Calculated properties

crystal, symmetry, case, method, remark, result
SnGe6SeTe6, "Cm, No. 8", uniaxial [100] strain of +3%, GGA-PBE, -, lattice constant a 7.919 Å; lattice constant b 4.224 Å; lattice constant c 24.39 Å; density 5.761 g/cm³; mean distance to the nearest neighbour 2.809 Å; shortest distance from Te to its first shell of neighbours 2.822 Å
In2NSb, "P-4m2, No. 115", -, LDA, -, volume 23 Å³/atom
Fe2CoNi5, Pmmm, -, WC, doubtful: it includes the strain energy of another functional's geometry, formation energy -0.1 eV/atom
TlGaSeTe, "P-6m2, No. 187", -, PBE+D3(BJ), -, lattice constant a 4.126 Å; lattice constant c 16.39 Å; density 6.610 g/cm³; mean distance to the nearest neighbour 2.650 Å; shortest distance from Tl to its first shell of neighbours 2.727 Å; longest distance from Tl to its first shell of neighbours 2.856 Å